Calculated properties

Compound & Space group & Case & Theory & Remark & Result \\
\hline
NbPtPd$_4$ & Cmmm & - & PET-MAD-S 1.6 (machine-learned potential) & - & G$_{VRH}$ 74.33 GPa; VRH Young's modulus 196.0 GPa; Poisson's ratio (Voigt–Reuss–Hill average) 0.318; longitudinal sound speed in the polycrystalline material 4.660 km s⁻¹; transverse sound velocity v$_t$ of the polycrystalline aggregate 2.406 km s⁻¹; elastic Debye temperature θ$_D$ 322.5 K \\
Ag$_4$Cu$_3$ & C2/m & - & SevenNet-0 (machine-learned potential) & - & formation energy 0.07 eV per atom \\
Ga4AlP4As & I-4m2 & (100) surface, 5.8 Å film & HSE12 & - & electron affinity χ 4.73 eV \\
PbMn2Cl6 & P-31m & (11-20) surface, 12.9 Å film & DFT-HSE06 & - & net magnetization 1.11 μB/atom \\
HgMnF$_6$ & R-3 & - & DFT-HSE06 & - & computed maximum bandgap in the neighbourhood of the Fermi energy 4.301 eV; computed energy gap between occupied and unoccupied states 4.301 eV; highest spin moment of any atom 2.887 μB \\
ordered Sc$_{0.4}$Ga$_{0.4}$Al$_{0.2}$N & C2/m & substitutional O on the N site ($\mathrm{O_{N}}$) (next to 4 Ga and 2 Sc), on 1 of 15 sublattice sites & DFT-r2SCAN & - & a 10.11 angstrom; unit cell dimension b 3.036 angstrom; c-axis lattice parameter 7.472 angstrom; ⟨d⟩ from the doped site to its 6 NNs 2.224 angstrom; atomic volume change ΔΩ/Ω$_0$ -0.057 % \\
ordered InP$_{0.125}$As$_{0.375}$Sb$_{0.5}$ & Cm & substitutional Te on the Sb site ($\mathrm{Te_{Sb}}$) (site 2 of 4), on 1 of 12 sublattice sites & DFT-r2SCAN & doubtful & energy of substitution -0.10 eV \\
GeBi$_2$S$_4$ & R-3m & isolated sheet, N = 2 layers & HLE17 & - & IP 7.60 eV \\
Ca$_4$TeSF$_4$ & Cmmm & - & DFT-HSE06 & - & formation energy -3.17 eV per atom \\
(10-10)-oriented CrFe$_3$Sb$_4$ surface & P-3m1 & thickness t = 6.8 Å & DFT-r2SCAN & - & net magnetization 1.32 μB/atom \\
(100)-oriented MnFe$_7$ surface & I4/mmm & thickness t = 7.9 Å & HISS & - & computed E$_g$ 0.00 eV \\
(001)-oriented hafnium monoboride surface & Cmcm & thickness t = 11.2 Å & HISS & doubtful: it includes the strain energy of another functional's geometry & surface energy per unit area 3.01 J m⁻² \\
Ti$_4$TaRu$_3$Al$_2$ & P4mm & - & DFT-PBEsol & - & density of electronic states g(E) within roughly 0.2 eV on either side of the Fermi level 0.943 states/eV per atom; G$_{VRH}$ 67.07 GPa; VRH Young's modulus 177.6 GPa; elastic tensor component C$_{11}$ 315.8 GPa; elastic tensor component C$_{12}$ 102.2 GPa; elastic tensor component C$_{13}$ 143.4 GPa \\
Ca$_2$IrSi & R3m & neutral Si vacancy ($\mathrm{V_{Si}}$), supercell size: 28 atoms & DFT-r2SCAN & - & average displacement of first-nearest-neighbor atoms away from the defect site 0.240 angstrom; largest displacement magnitude among host-lattice atoms 0.242 angstrom \\
HfPd2In & P4/mmm & under +1.6% of biaxial strain in the (001) plane (on the ordered crystal's own axes) & WC & - & density of electronic states g(E) within roughly 0.4 eV on either side of the Fermi level 0.532 states/eV per atom \\
orthorhombic zinc silicon nitride & - & substitutional Pd on the Si site ($\mathrm{Pd_{Si}}$), on 1 of 8 sublattice sites & DFT-r2SCAN & - & net magnetic moment of the simulation cell (spin only) 2 μB; highest spin moment of any atom 0.687 μB \\
Ga$_3$BN$_2$As$_2$ & Cm & neutral As self-interstitial ($\mathrm{As_{i}}$), 32-atom cell, μ$_i$ = μ$_i$(pure element) & mBEEF & doubtful: it includes the strain energy of another functional's geometry & formation enthalpy 3.16 eV \\
TiAl3-type Pd$_3$In & - & substitutional Re on the Pd site ($\mathrm{Re_{Pd}}$) (site 2 of 2), on 1 of 24 sublattice sites & DFT-HSE06 & - & density of electronic states g(E) within roughly 0.4 eV on either side of the Fermi level 0.385 states/eV per atom \\
Ce2Si7 & Cmmm & - & DFT-r2SCAN & - & formation energy -0.30 eV per atom \\
BaZnCO$_3$F$_2$ & P6$_3$/m & substitutional B on the C site ($\mathrm{B_{C}}$), with 16.7% boron & DFT-PBEsol & - & net magnetic moment of the simulation cell (spin only) 1 μB; highest spin moment of any atom 0.163 μB \\
spinel MgTi$_2$O$_4$ & - & substitutional Ni on the Ti site ($\mathrm{Ni_{Ti}}$), with 25% nickel & DFT-r2SCAN & doubtful & atomic volume change ΔΩ/Ω$_0$ -0.468 % \\
Sc3Pd12Sb & P4/mmm & neutral C interstitial, 32-atom cell & DFT-r2SCAN & - & largest displacement magnitude among host-lattice atoms 0.216 angstrom \\
(010)-oriented Ru$_2$PtAl$_3$ surface & Cmmm & thickness t = 12.6 Å & optPBE-vdW & - & density of electronic states g(E) within roughly 0.2 eV on either side of the Fermi level 0.396 states/eV per atom \\
ordered In$_3$Ga$_6$As$_{1.5}$Sb$_{6.5}$Bi & P31m & intermediate pair & PBEsol+D3(BJ) & doubtful: it includes the strain energy of another functional's geometry & energy change ΔE on forming the pair from isolated defects -0.044 eV \\
Cs$_2$CdSnCl$_6$ & Fm-3m & substitutional Br on the Cl site ($\mathrm{Br_{Cl}}$), on 1 of 18 sublattice sites & PET-OMat-S (machine-learned potential) & - & energy of substitution 0.47 eV \\
SrMg2As2 & P-3m1 & (11-20) surface, 13.2 Å film & DFT-HSE06 & - & mean nearest-neighbour distance 2.738 angstrom; z$_{max}$ − z$_{min}$ of the slab's atomic positions 11.12 angstrom; shortest interatomic contact 2.605 angstrom \\
ilmenite-type zinc metatitanate & R-3 & substitutional Ir on the Ti site ($\mathrm{Ir_{Ti}}$), on 1 of 8 sublattice sites & PET-OMat-S (machine-learned potential) & - & energy of substitution 7.84 eV \\
ZrIBr2 & Amm2 & Cl substituting for I, 1 in 8 & HISS & doubtful & computed maximum bandgap in the neighbourhood of the Fermi energy 1.279 eV \\
ZrTiSi4 & P-1 & (010) surface, 10.0 Å film & DFT-PBEsol & - & surface energy per unit area 1.87 J m⁻² \\
TiCo$_2$Al$_3$ & P4/mmm & substitutional Zn on the Al site ($\mathrm{Zn_{Al}}$) (8-fold site), on 1 of 12 sublattice sites & r2SCAN+SOC & - & density of electronic states g(E) within roughly 0.4 eV on either side of the Fermi level 0.550 states/eV per atom \\
NiAs-type aluminum phosphide & - & neutral P self-interstitial ($\mathrm{P_{i}}$), supercell size: 48 atoms & HSEsol & - & density of electronic states g(E) within roughly 0.4 eV on either side of the Fermi level 0.103 states/eV per atom \\
lanthanum zirconate pyrochlore & - & substitutional Sn on the Zr site ($\mathrm{Sn_{Zr}}$), on 1 of 8 sublattice sites & DFT (LDA) & doubtful: it includes the strain energy of another functional's geometry & energy of substitution 5.65 eV \\